[r2SCAN+rVV10] pristine anatase TiO2(001), etch step PF3(g) → F (on 1 Ti) + PF2 (on 1 O and 1 Ti) (PF3 breaking its P-F bond), lateral cell area of 1.28 nm² (remark: other bonds change too; the saddle covers only a later part of the step; the surface is metastable, as it has a lower form): interatomic F-P distance in the activated complex (bond cleaved by the reaction) = 1.94 angstrom, lower bound on the imaginary-mode wavenumber of the transition state = 82 cm^-1